Computed values

## non-crystalline In–Ga–Zn oxide with [In]:[Ga]:[Zn] = 2:2:1, O atom (bonded to 3 In; 3.60 Å from the defect) at interstitial H (charge -1; as a hydroxyl; nearest metals In at 2.6 Å, In at 2.8 Å, In at 2.9 Å, Ga at 3.0 Å and In at 3.1 Å)
LAK on r2SCAN geometries results
remark: such values missed their lab check; a learned potential made the glass; the structure isn't a minimum in HSE06; metals trap two of the electrons, and in HSE06 such forms are almost never as stable as charge +1; includes a lasting rearrangement of the glass
nuclear quadrupole coupling constant C_Q of ¹⁷O: 4.56 MHz

## near-interface oxygen vacancy in a-HfO2/a-InGaZnO4, 0.7 Å into the amorphous HfO2 from interface 2, total charge +1, reaction: H in the O vacancy → the vacancy + H on a nearby anion
HISS results
remark: one path at one site in one model; not checked against measurements
activation energy of the forward reaction: 2.09 eV
reverse barrier: 0.56 eV
ΔE_rxn: 1.52 eV

## Zn/Si co-substituted wurtzite AlN with cation-site fractions of 16.7% Zn and 16.7% Si, no applied stress, one SQS realization with cell contents Al32Zn8Si8N48
HSE results
c-axis longitudinal speed of sound under open-circuit conditions: 10.27 km/s

## β-silicon carbide, substitutional Cr impurity at the C site, q = +1, 3 unpaired spins, Cr relaxed into an interstitial-vacancy-like geometry
GGA-PBEsol results
chromium–silicon separation for the 7th closest Si in the combined coordination environment of Cr and its unrelaxed site: 3.32 Å
Cr–Si bond-stretching force constant (7th closest Si atom among the neighbours of Cr and of its original site): -2.5 eV/Å²

## amorphous In-Ga oxide (In:Ga = 1:1), O atom (bonded to 3 In and 1 Ga; 3.30 Å from the defect) at interstitial H (charge +1; as a hydroxyl; nearest metals Ga at 2.3 Å, Ga at 2.3 Å, Ga at 2.5 Å, Ga at 2.9 Å and In at 3.2 Å)
r²SCAN results
remark: not checked against measurements; a learned potential made the glass; without the cell's charged background, about 0.2 eV higher per unit of positive charge; with the core hole its sign may differ
ΔEB(O 1s, initial state) with respect to the pristine-film O average: -0.21 eV
initial-state ΔBE(O 1s) vs. the same atom without the defect: 0.46 eV

## [TaF4(OH)2]⁻ anion in water, oct., spin mult. 1
ωB97M-V/SMD//B3LYP-D4 with 12 explicit outer waters results
total intrinsic atomic orbital (IAO) charge on the outer waters: -0.09 e

## an isolated pair of neutral Si and Mo atoms, lowest electronic state found, relative to the separate atoms
scalar-relativistic CCSD(T) results
remark: not checked against measurements
two-body interaction energy at 0.25 Å separation: 6587.0 eV
two-body interaction energy at 0.3 Å separation: 4302.6 eV
two-body interaction energy at 0.35 Å separation: 2976.5 eV
two-body interaction energy at 0.4 Å separation: 2146.5 eV
two-body interaction energy at 0.45 Å separation: 1553.2 eV
two-body interaction energy at 0.5 Å separation: 1129.0 eV

## the gas-phase dissociative ionization e⁻ + SbO2 → SbO⁺ + O + 2 e⁻
B2GP-PLYP-D3(BJ)//ωB97X-D3(BJ) results
remark: not checked against measurements
0 K thermochemical threshold energy: 10.85 eV

## hydroxylated m-HfO2(-111) (2.3 terminal OH nm⁻², 2.3 bridging OH nm⁻²), reaction O-Hf(C5H5)(NMe2)2* + O3 → O-Hf(C5H5)(NMe2)(NMeCH2-OOOH)* (oxidant's insertion; following O-H* + HfCp(NMe2)3 → O-Hf(C5H5)(NMe2)2* + HNMe2; the grafted Hf is bonded to two O of the surface), slab model with a 1.31 nm² lateral cell
transition-state theory on RPBE//r2SCAN+rVV10 results
remark: not checked against measurements; a barrierless path may exist; a higher saddle may lie on the way; an electron probably moves on adsorption; its electronic state is in doubt; one determinant describes ozone poorly; the surface has already gained unpaired spins
log10 k_ads→TS (k in s⁻¹) at 100 °C: 3.0
log10 k_ads→TS (k in s⁻¹) at 200 °C: 5.2
log10 k_ads→TS (k in s⁻¹) at 300 °C: 6.6
log10 k_ads→TS (k in s⁻¹) at 400 °C: 7.6

## β-silicon nitride, Si antisite on the N site neighboring a substitutional O impurity at the N site, ground-state configuration in each charge state
r²SCAN results
remark: the supercell may bias an open shell's anisotropy; not checked against measurements
lowest principal value of the elastic dipole tensor for q = -1, EF = E_VBM (positive = expansive): 11.3 eV
middle principal elastic dipole moment at charge -1, Fermi level at VBM (sign convention: positive expands the crystal): 24.1 eV
largest principal value of the elastic dipole tensor in charge state -1 with the Fermi level at the VBM (positive for lattice expansion): 46.8 eV

## the gas-phase dissociative ionization e⁻ + Al2Me6 → AlMe3⁺ + AlMe3 + 2 e⁻
B2GP-PLYP-D3(BJ)//ωB97X-D3(BJ) results
remark: not checked against measurements
0 K thermochemical threshold energy: 9.68 eV

## α-cristobalite SiO2(101) slab with single (Q3) silanols at a coverage of 4.9 nm⁻², surface O atom (bonded to 2 Si; 1.3 Å below the surface's top heavy atom; one of 4 alike)
HSE06 ΔSCF on r2SCAN+rVV10 geometries results
remark: its lab check passed, but had no case like this
O 1s BE (vs. E_vac, one-point calibration to experiment): 538.11 eV
O 1s binding energy shift relative to the substrate peak: 0.16 eV